{"formula": "ScMgCu2Ga2", "sg": "P-3m1, No. 164", "xc": "r2SCAN meta-GGA", "bulk modulus [GPa]": 84}